{"compound": "a-In–Ga–Zn–O with cation ratio In:Ga:Zn = 1:1:2", "system": "O atom (bonded to 1 In and 3 Zn; to 1 In and 2 Zn without the defect; 3.19 Å from the defect) at interstitial H (charge -1; as a hydroxyl; nearest metals Zn at 2.3 Å, Zn at 2.5 Å, Zn at 2.6 Å, In at 2.9 Å and Zn at 2.9 Å)", "method": "r2SCAN meta-GGA", "remark": "not checked against measurements; a learned potential made the glass; it may ionize in a larger cell; metals trap two of the electrons, and in HSE06 such forms are almost never as stable as charge +1; includes a lasting rearrangement of the glass; without the cell's charged background, about 0.2 eV higher per unit of positive charge; with the core hole its sign may differ", "initial-state chemical shift of the O 1s binding energy from its mean in the defect-free film [eV]": 0.23, "defect-induced initial-state shift in the O 1s binding energy of the same atom [eV]": 0.79}
{"compound": "amorphous ternary oxide containing indium and gallium in a mole ratio of 1 to 1", "system": "O atom (bonded to 2 In and 1 Ga; 3.10 Å from the defect) at interstitial H (charge -1; as H on metal; nearest metals Ga at 1.6 Å, In at 1.9 Å, Ga at 2.7 Å, In at 2.9 Å and Ga at 3.0 Å)", "method": "r2SCAN meta-GGA", "remark": "not checked against measurements; a learned potential made the glass; usually not the lowest form at this charge; without the cell's charged background, about 0.2 eV higher per unit of positive charge; with the core hole its sign may differ", "initial-state chemical shift of the O 1s binding energy from its mean in the defect-free film [eV]": -0.01, "defect-induced initial-state shift in the O 1s binding energy of the same atom [eV]": -0.06}
{"compound": "amorphous ternary oxide containing indium and gallium in a mole ratio of 1 to 2", "system": "O atom (bonded to 1 In and 2 Ga; 3.82 Å from the defect) at interstitial H (charge +1; as a hydroxyl; nearest metals Ga at 2.4 Å, Ga at 2.4 Å, Ga at 2.7 Å, Ga at 2.8 Å and Ga at 3.0 Å)", "method": "r2SCAN meta-GGA", "remark": "not checked against measurements; a learned potential made the glass; includes a lasting rearrangement of the glass; without the cell's charged background, about 0.2 eV higher per unit of positive charge; with the core hole its sign may differ", "initial-state chemical shift of the O 1s binding energy from its mean in the defect-free film [eV]": -0.09, "defect-induced initial-state shift in the O 1s binding energy of the same atom [eV]": -0.06}
{"compound": "amorphous In-Ga-Zn oxide (In:Ga:Zn = 1:3:2)", "system": "O atom (bonded to 2 Ga and 1 Zn; 3.65 Å from the defect) (the higher in shift of 2 such) at interstitial H (charge -1; as H on metal; nearest metals Ga at 1.6 Å, Ga at 2.4 Å, Zn at 2.4 Å, Ga at 2.8 Å and Zn at 2.9 Å)", "method": "r2SCAN meta-GGA", "remark": "not checked against measurements; a learned potential made the glass; usually not the lowest form at this charge; includes a lasting rearrangement of the glass; without the cell's charged background, about 0.2 eV higher per unit of positive charge; with the core hole its sign may differ", "initial-state chemical shift of the O 1s binding energy from its mean in the defect-free film [eV]": -0.01, "defect-induced initial-state shift in the O 1s binding energy of the same atom [eV]": 0.40}
{"compound": "amorphous InGaZnO4 quenched at 270 K/ps", "system": "O atom (bonded to 2 Ga and 1 Zn; 2.41 Å from the defect) at interstitial H (charge +1; as a hydroxyl; nearest metals Ga at 2.6 Å, Zn at 2.7 Å, In at 2.7 Å, In at 3.0 Å and In at 3.0 Å)", "method": "r2SCAN meta-GGA", "remark": "not checked against measurements; a learned potential made the glass; includes a lasting rearrangement of the glass; without the cell's charged background, about 0.2 eV higher per unit of positive charge; with the core hole its sign may differ", "initial-state chemical shift of the O 1s binding energy from its mean in the defect-free film [eV]": -0.10, "defect-induced initial-state shift in the O 1s binding energy of the same atom [eV]": -0.16}
{"compound": "amorphous In-Ga-Zn oxide (In:Ga:Zn = 1:2:1)", "system": "O atom (bonded to 3 Ga; 3.00 Å from the defect) at an O vacancy holding two H (charge +2; as one H on metal and a hydroxyl; the missing O was bonded to 1 In, 2 Ga and 1 Zn; nearest metals Zn at 1.8 Å, In at 2.0 Å, Ga at 2.4 Å, Ga at 2.8 Å and Ga at 3.2 Å)", "method": "r2SCAN meta-GGA", "remark": "not checked against measurements; a learned potential made the glass; includes a lasting rearrangement of the glass; without the cell's charged background, about 0.2 eV higher per unit of positive charge; with the core hole its sign may differ", "initial-state chemical shift of the O 1s binding energy from its mean in the defect-free film [eV]": 0.38, "defect-induced initial-state shift in the O 1s binding energy of the same atom [eV]": 0.05}
{"compound": "amorphous In-Zn oxide (In:Zn = 1:2)", "system": "O atom (bonded to 1 In and 3 Zn; 3.05 Å from the defect) at interstitial H (charge -1; as H on metal; nearest metals Zn at 1.6 Å, Zn at 1.8 Å, Zn at 2.3 Å, Zn at 3.1 Å and In at 3.3 Å)", "method": "r2SCAN meta-GGA", "remark": "not checked against measurements; a learned potential made the glass; usually not the lowest form at this charge; includes a lasting rearrangement of the glass; without the cell's charged background, about 0.2 eV higher per unit of positive charge; with the core hole its sign may differ", "initial-state chemical shift of the O 1s binding energy from its mean in the defect-free film [eV]": -0.07, "defect-induced initial-state shift in the O 1s binding energy of the same atom [eV]": -0.08}
{"compound": "a-In–Ga–Zn–O with cation ratio In:Ga:Zn = 3:1:1", "system": "O atom (bonded to 1 In, 1 Ga and 1 Zn; 3.85 Å from the defect) at interstitial H (charge +1; as a hydroxyl; nearest metals Ga at 2.4 Å, Zn at 2.7 Å, Zn at 2.8 Å, Zn at 2.9 Å and Ga at 3.0 Å)", "method": "r2SCAN meta-GGA", "remark": "not checked against measurements; a learned potential made the glass; without the cell's charged background, about 0.2 eV higher per unit of positive charge; with the core hole its sign may differ", "initial-state chemical shift of the O 1s binding energy from its mean in the defect-free film [eV]": -0.22, "defect-induced initial-state shift in the O 1s binding energy of the same atom [eV]": 0.08}
{"compound": "a-In–Ga–Zn–O with cation ratio In:Ga:Zn = 2:1:1", "system": "O atom (bonded to 2 Ga and 2 Zn; 3.32 Å from the defect) at interstitial H (charge -1; as H on metal; nearest metals Ga at 1.7 Å, Ga at 1.7 Å, Ga at 2.8 Å, Ga at 3.1 Å and Zn at 3.3 Å)", "method": "r2SCAN meta-GGA", "remark": "not checked against measurements; a learned potential made the glass; usually not the lowest form at this charge; without the cell's charged background, about 0.2 eV higher per unit of positive charge; with the core hole its sign may differ", "initial-state chemical shift of the O 1s binding energy from its mean in the defect-free film [eV]": 0.57, "defect-induced initial-state shift in the O 1s binding energy of the same atom [eV]": 0.08}
{"compound": "a-In–Ga–Zn–O with cation ratio In:Ga:Zn = 5:1:3", "system": "O atom (bonded to 4 In; 2.54 Å from the defect) at an O vacancy holding two H (charge +2; as one H on metal and a hydroxyl; the missing O was bonded to 3 In and 1 Zn; nearest metals In at 2.0 Å, In at 2.5 Å, In at 2.6 Å, Zn at 2.6 Å and In at 3.6 Å)", "method": "r2SCAN meta-GGA", "remark": "not checked against measurements; a learned potential made the glass; without the cell's charged background, about 0.2 eV higher per unit of positive charge; with the core hole its sign may differ", "initial-state chemical shift of the O 1s binding energy from its mean in the defect-free film [eV]": 0.12, "defect-induced initial-state shift in the O 1s binding energy of the same atom [eV]": 0.06}
{"compound": "amorphous In-Ga-Zn oxide (In:Ga:Zn = 2:2:1)", "system": "O atom (bonded to 3 Ga; 3.01 Å from the defect) at interstitial H (charge +1; as a hydroxyl; nearest metals Ga at 2.4 Å, Ga at 2.4 Å, In at 2.9 Å, In at 3.1 Å and Ga at 3.1 Å)", "method": "r2SCAN meta-GGA", "remark": "not checked against measurements; a learned potential made the glass; without the cell's charged background, about 0.2 eV higher per unit of positive charge; with the core hole its sign may differ", "initial-state chemical shift of the O 1s binding energy from its mean in the defect-free film [eV]": 0.32, "defect-induced initial-state shift in the O 1s binding energy of the same atom [eV]": 0.06}
{"compound": "a-In–Ga–Zn–O with cation ratio In:Ga:Zn = 1:1:4", "system": "O atom (bonded to 1 In, 1 Ga and 2 Zn; 3.97 Å from the defect) at interstitial H (charge +1; as a hydroxyl; nearest metals Ga at 2.4 Å, Zn at 2.6 Å, In at 2.6 Å, Ga at 3.1 Å and Ga at 3.5 Å)", "method": "r2SCAN meta-GGA", "remark": "not checked against measurements; a learned potential made the glass; without the cell's charged background, about 0.2 eV higher per unit of positive charge; with the core hole its sign may differ", "initial-state chemical shift of the O 1s binding energy from its mean in the defect-free film [eV]": 0.82, "defect-induced initial-state shift in the O 1s binding energy of the same atom [eV]": 0.08}